Computed values

HSE run on Mn5HgS2Te4 [P3m1] (remark: not the ground state) finished: theoretical Eg = 0.90 eV
HSE run on BePb3STe3 [R3m] finished: crystallographic density Dx = 6.341 g/cm^3, average nearest-neighbor distance = 2.546 angstrom, lattice constant a = 8.605 angstrom, lattice parameter c = 12.81 angstrom, average of the 4 shortest interatomic distances from the Pb site = 3.068 angstrom
GGA-PBEsol run on GaB2P2Sb [P3m1] finished: lowest Γ-point phonon frequency excluding acoustic modes (imaginary reported as negative) = 84.23 1/cm
r²SCAN run on RuAsP [Pmn2_1] finished: electron effective mass m* = 0.70 m0
GGA-PBEsol run on FeCoAl2 [Fm-3m], at 10 GPa finished: theoretical Eg = 0.00 eV
r²SCAN run on KNa2P [Pmmn], +1.5% biaxial strain in the (001) plane finished: E(ε) − E(0) = 1.300 meV per atom, mean in-plane stress σ∥ (positive = tensile) = 0.493 GPa
SOGGA11 run on ordered Sn0.5Ge0.5Se0.5Te0.5 [P4mm] finished: V/N = 25.8 Å³ per atom
r²SCAN run on Ga2Al4P3As3 [P3m1] finished: lowest Γ-point phonon frequency excluding acoustic modes (imaginary reported as negative) = 48.46 1/cm, average electronic part of the relative permittivity = 8.491, static refractive index n(0) averaged over directions = 2.914